formula & case & method & remark & result \\
\hline
clean Al(111) surface & surface Al atom (bonded to 9 Al, and to O of the adsorbate; level with the adsorbate-free surface's top heavy atom) beside reacted W(CO)6 (split into C6O5W (on Al) and O (on Al)), areal coverage of 0.91 per square nanometer & PBEsol ΔSCF on r2SCAN+rVV10 geometries & its lab check passed, but had no case like this; other products may be lower & Al 2p3/2 BE (vs. E$_F$, one-point calibration to experiment) 73.08 eV; E$_B$(Al 2p3/2) − E$_B$(substrate Al 2p3/2) 0.44 eV \\
non-crystalline Al$_2$O$_3$ carrying 7.2 fluorine atoms per nm² of surface & surface Al atom (bonded to 2 F and O, and to Cl of the adsorbate; 0.2 Å above the adsorbate-free surface's top heavy atom) beside reacted SiHCl3 (split into Cl2HSi (on O) and Cl (on Al)), areal coverage of 0.90 per square nanometer & PBEsol ΔSCF on r2SCAN+rVV10 geometries & its lab check passed, but had no case like this; one small patch, and a learned potential made the glass; the surface is metastable, as it has a lower form; its calibration, in a metal, may not carry over; other products may be lower & Al 2p3/2 binding energy (referenced to the vacuum level of the adsorbate-free surface, calibrated to one measured line) 80.60 eV \\
bare AlN(10-10) & surface Al atom (bonded to 3 N, and to N of the adsorbate; 0.1 Å below the adsorbate-free surface's top heavy atom; one of 2 alike) beside intact adsorbed N2H4, coverage 1.08 per nm² & PBEsol ΔSCF on r2SCAN+rVV10 geometries & its lab check passed, but had no case like this; its calibration, in a metal, may not carry over & Al 2p3/2 binding energy (referenced to the vacuum level of the adsorbate-free surface, calibrated to one measured line) 77.94 eV \\
α-cristobalite SiO2(101) with 4.9 single silanols per nm² & Al atom (bonded to 3 O, and to O of the surface) of intact adsorbed Al(OEt)3, coverage 0.61 per nm² & r2SCAN ΔSCF on r2SCAN+rVV10 geometries & its lab check passed, but had no case like this; its calibration, in a metal, may not carry over & Al 2p3/2 binding energy (referenced to the vacuum level of the adsorbate-free surface, calibrated to one measured line) 79.62 eV \\